First-principles data

We ran DFT (PBEsol) on monoclinic B₃Dy₃K₂O₁₀ (space group Cm, no. 8) (remark: 4f moments left out) and found that its magnetic moment is 0.00 μ_B/atom. We ran r2SCAN+D4 on LiGe2As3 (space group Cc) and found that its magnetic moment is 0.00 μ_B/atom.